Calculated properties

When Li4BaSe2I2 in P4/mmm, #123 is calculated with PBE, the calculated widest DOS gap near the Fermi level EF is 1.463 eV and the calculated occupied-unoccupied gap is 1.463 eV.
We ran PBEsol on a neutral vacant boron site in titanium monoboride in Pnma, #62 (32-atom supercell) and found that its density of electronic states g(E) within roughly 0.4 eV on either side of the Fermi level is 0.595 states/eV per atom.
When a 2D sheet of arsenic selenide in R-3m, #166 (number of layers: 1) is calculated with PBE+D3, the electron affinity (EA) is 4.67 eV.
We ran PBE+D3(BJ) on Mg3AlBS6 in Pmn21, #31 (remark: doubtful: it includes the strain energy of another functional's geometry) and found that its formation energy from the elements is -1.19 eV atom⁻¹.
We ran r2SCAN on Pd in Fm-3m (remark: doubtful) and found that its density of electronic states g(E) within roughly 0.4 eV on either side of the Fermi level is 1.539 states/eV per atom.
We ran PBE on the (11-20) facet of Ga2NP in P3m1, #156 (7.1 Å thick layer) and found that its mean distance to the closest neighbouring atom is 2.019 angstrom, its height difference between the highest and lowest nuclei in the film is 6.397 angstrom and its shortest nearest-neighbor distance is 1.871 angstrom.
We ran PBE+D3(BJ) on a neutral Cl vacancy in ZrCl3 in P63/mcm (24-atom cell) and found that its average outward movement of the atoms coordinating the defect site is 0.070 angstrom and its largest atomic shift in the host crystal is 0.110 angstrom.
When a 2D sheet of Mg2ZnCl6 is calculated with PBE, the unit-cell parameter a is 3.639 angstrom, the b is 18.89 angstrom and the out-of-plane distance between the outermost atoms is 2.763 angstrom.
When the (010) facet of ordered TaAs0.5P0.5 in Imm2, #44 (6.8 Å thick layer) is calculated with PBEsol, the density of electronic states g(E) within roughly 0.2 eV on either side of the Fermi level is 0.511 states/eV per atom.
When indium substituting for hafnium in hafnium ditelluride in P-3m1, #164 (1/9 substitution) is calculated with PBE, the density of electronic states g(E) within roughly 0.4 eV on either side of the Fermi level is 0.300 states/eV per atom.
When LiAgCl2 in P4/mmm is calculated with PBEsol, the total (electronic + ionic) dielectric constant is 38.2.
We ran WC on TiCrN2 in P4/mmm and found that its density of electronic states g(E) within roughly 0.2 eV on either side of the Fermi level is 0.363 states/eV per atom, its mean Fermi speed is 5.237 10⁵ m/s, its spin polarization near EF is -9.03 % and its largest local magnetic moment (spin contribution) is 2.274 μ_B.
We ran PBEsol on indium bismuthide in P4/nmm, #129 and found that its unit-cell parameter a is 4.872 angstrom, its lattice parameter c is 4.910 angstrom, its density ρ is 9.228 g cm⁻³, its mean distance to the closest neighbouring atom is 3.107 angstrom and its average distance between Bi and its 4 nearest neighbours is 3.107 angstrom. As measured, InBi (P4/nmm) has a = 5.005, c = 4.771 Å (anti-PbO type).
We ran PBEsol on the (10-10) facet of WZ indium(III) arsenide (3.7 Å thick layer) and found that its mean distance to the closest neighbouring atom is 2.600 angstrom, its height difference between the highest and lowest nuclei in the film is 2.023 angstrom and its shortest nearest-neighbor distance is 2.600 angstrom.
When phosphorus substituting for boron (site 1 of 3) in hP12-tungsten diboride (1/32 substitution) is calculated with PBE (remark: doubtful: it includes the strain energy of another functional's geometry), the energy of substitution is 1.56 eV.
We ran PBE on the (11-20) surface of In2Al3Sb5 in R3m (4.5 Å film) and found that its mean distance to the closest neighbouring atom is 2.686 angstrom, its height difference between the highest and lowest nuclei in the film is 3.104 angstrom and its shortest nearest-neighbor distance is 2.641 angstrom.
We ran PBEsol on GaAl2As2Sb in P3m1, #156 and found that its average volume per atom is 24.9 Å³/atom.
We ran PBEsol on the neutral hydrogen interstitial in ordered Hf0.5Ti0.5N in P2/m, #10 (24-atom supercell) and found that its density of electronic states g(E) within roughly 0.4 eV on either side of the Fermi level is 0.360 states/eV per atom.
When the (111) facet of cobalt in Fm-3m, #225 (6.1 Å thick layer) is calculated with PBEsol, the total magnetic moment per atom is 1.66 μB per atom.
When the (11-20) facet of Ge2SiC in P3m1, #156 (7.1 Å thick layer) is calculated with r2SCAN, the valence band maximum below the vacuum level is 4.59 eV.
When the (100) facet of W2MoSi6 in C2/m, #12 (7.9 Å thick layer) is calculated with PBE, the specific surface energy is 2.37 J m⁻².
When the (100) facet of PdNiGeSi in Pmn21, #31 (3.5 Å thick layer) is calculated with PBE, the mean distance to the closest neighbouring atom is 2.270 angstrom, the height difference between the highest and lowest nuclei in the film is 2.267 angstrom and the shortest nearest-neighbor distance is 2.188 angstrom.
We ran PET-OMat-S+D3(BJ) (machine-learned potential) on a 2D sheet of bismuth telluride iodide in P63mc, #186 (number of layers: 1) and found that its energy of cleavage is 0.28 J m⁻².
We ran MACE-MPA-0 (machine-learned potential) on the (110) surface of FeCo2Ni3 in P4mm (6.9 Å film) and found that its specific surface energy is 2.49 J m⁻².